Simulation summary

Within transition-state theory on optB88-vdW//r²SCAN+rVV10, methoxo(methyl)bis(methylcyclopentadienyl)hafnium adsorbed on a full inhibitor layer of bis(dimethylamino)dimethylsilane (bound by SiMe2(NMe2)2 → SiC6H17N2* + ½ H2; 1.9 per nm²) on clean Ru(0001) (A = 1.57 nm² per cell) (remark: not checked against measurements; with estimated vibrations) is found to have an activation energy for molecular desorption from the Arrhenius equation at 250 °C of 0.90 eV, a base-10 logarithm of the rate constant for desorption of the intact molecule in s⁻¹ at 150 °C of 8.1, a base-10 logarithm of the rate constant for desorption of the intact molecule in s⁻¹ at 250 °C of 10.1 and a base-10 logarithm of the rate constant for desorption of the intact molecule in s⁻¹ at 350 °C of 11.5.